Computed values

bare monoclinic HfO2(001), surface Hf atom (bonded to 4 O, and to F of the adsorbate; 0.6 Å below the adsorbate-free surface's top heavy atom) beside reacted MoF6 (split into F4Mo (on Hf and O) and 2 × F (on Hf)), coverage 0.95 per nm²
functional: r²SCAN ΔSCF on r²SCAN+rVV10 geometries
remark: its lab check passed, but had no case like this; the surface is metastable, as it has a lower form; its calibration, in a metal, may not carry over; other products may be lower; less sure for a transition metal in a compound
binding energy E$_{b}$ of the hafnium 4f7/2 level with respect to the vacuum level of the surface without adsorbates (calibrated to one measured line): 22.21 eV